Calculated properties

VReBe4 (space group F-43m, #216) was studied in r2SCAN meta-GGA, where its density equals 7.91 g/cm³, its energy above competing phases equals -90 meV/atom, its cohesive energy equals 5.00 eV/atom and its states at Fermi level equals 0.11 per eV per atom.